Simulation summary

According to DFT (PBEsol), Pb5SeTe4 [I4/mmm] has a formation enthalpy of -0.39 eV/atom.

According to GW (G0W0 from PBE), ordered InP₀.₅As₀.₅ [P-4m2, no. 115] ((001) in-plane biaxial strain of +0.5%) has a computed VBM–CBM gap of 0.56 eV.

At the MACE-MPA-0 (machine-learned potential) level, VNF [Cmmm, no. 65] (remark: not the ground state) shows a volume of 11.2 Å³ per atom.

At the CHGNet 0.3.0 (machine-learned potential) level, AuPtCs₂F₆ [Fm-3m, no. 225] shows a lowest optical phonon frequency at Γ (imaginary shown as negative) of -53.59 1/cm.

According to PET-OMAD-S (machine-learned potential), In₃I₂Br [P-6m2, no. 187] has an elastic constant C44 of 12.38 GPa.

At the PET-MAD-S 1.6 (machine-learned potential) level, ordered InP₀.₄As₀.₆ [Imm2, no. 44] shows a G_Hill of 26.27 GPa, a modulus of elasticity (Hill average) of 68.64 GPa, a Hill-averaged Poisson ratio of 0.306, an empirically estimated Vickers hardness of 3.967 GPa, a longitudinal wave velocity of the polycrystalline aggregate of 4.240 km s⁻¹ and a polycrystalline transverse sound velocity of 2.240 km s⁻¹.

According to DFT (PBE), TaTiGe₂ [R-3m, no. 166] has a near-Fermi-level density of states (DOS, window half-width ≈ 0.2 eV) of 0.616 states/eV per atom, an average band velocity magnitude at E_F of 3.983 10⁵ m/s, an unscreened plasma energy averaged over polarisation directions of 4.122 eV, an in-plane Drude plasma frequency of 4.245 eV, an unscreened plasma frequency along c of 3.865 eV and a bulk resistivity × MFP, directional mean of 13.52 10⁻¹⁶ Ω m².

According to rSCAN, VTaO₅ [Pmc2₁, no. 26] (at the lattice parameters of TaNbO₅) has a computed min. direct gap of 2.141 eV.

According to MACE-MPA-0 (machine-learned potential), Hg3S2Se [Cm] has a lowest optical phonon frequency at Γ (imaginary shown as negative) of 20.13 1/cm.

According to rigid-ion Morse (force field), ordered Mg₀.₅Zn₀.₅O [Pmc2₁, no. 26] (ε_[100] = -1.6%, uniaxial) (remark: without LO-TO splitting) has a highest Γ-point phonon frequency of 646 1/cm.

According to PBE+U, Gd2Rh5CoB2 [P4/mbm] has a formation enthalpy of -0.52 eV/atom.

According to MACE-MPA-0 (machine-learned potential), B3 AlP ((111) in-plane biaxial strain of -1.6%) has an energy relative to the unstrained structure of 6.768 meV/atom and a direction-averaged in-plane stress σ_ip (positive for tension) of -3.331 GPa.

According to EAM (force field), Ni₆PtFe [Cmcm, no. 63] has a volume of 11.1 Å³ per atom.

At the DFT (PBEsol) level, In2AlP2As [Imm2] shows a volume of 24.4 Å³ per atom.

At the DFT (PBEsol) level, CuNiCo [I4mm, no. 107] (ε_[110] = -0.5%, uniaxial) shows a near-Fermi-level density of states (DOS, window half-width ≈ 0.2 eV) of 0.867 states/eV per atom, an average band velocity magnitude at E_F of 3.274 10⁵ m/s, a spin polarisation near the Fermi level of -63.25 %, a maximum site-projected spin moment of 1.665 Bohr magnetons, an energy relative to the unstrained structure of 0.126 meV/atom and a σ (uniaxial, tension positive) of -0.754 GPa.

At the LAK level, MoCr3O8 [P2/m] (-2.4% uniaxial strain along [001]) shows a net magnetization of 0.62 μB per atom.

According to PBE+D3(BJ), AlAs (uniaxial strain ∥ [001]: +4.5%, transverse dimensions constant) has an ε(0) of 11.8. In the lab, unstrained AlAs (zincblende, F-43m) shows a static permittivity of 10 (low frequency).

According to DFT-LDA, ordered W₀.₅Mo₀.₅SeTe [P3m1, no. 156] (under 0.5 GPa) has an electron effective mass of 0.45 m_e.

At the DFT (PBE) level, a freestanding sheet of PtSnS₃Se (remark: doubtful) shows an electron affinity (EA) of 4.99 eV.

According to DFT (PBEsol), PbCaPBr [Pmm2, no. 25] has a volume of 37.0 Å³ per atom.

At the SevenNet-0+D3(BJ) (machine-learned potential) level, ordered Ga₁.₅Al₁.₅NP₂ [Cm, no. 8] ((010) in-plane biaxial strain of +0.8%) shows a volume of 17.4 Å³ per atom.

At the PBE+U level, V₃Ti₂NaO₈ [Cm, no. 8] shows a net magnetization of 0.14 μB per atom.

According to revTPSS, NbNi3 [Pmmn] has a near-Fermi-level density of states (DOS, window half-width ≈ 0.2 eV) of 0.654 states/eV per atom.

According to DFT (PBEsol), Al₂Rh [P4/mmm, no. 123] has a mass per unit volume of 5.242 g/cm^3, a mean distance to the closest neighbouring atom of 2.530 Å, a length of lattice vector a of 4.229 Å, a c-axis lattice parameter of 2.779 Å and an average distance from the Rh site to its 10 nearest neighbors of 2.580 Å.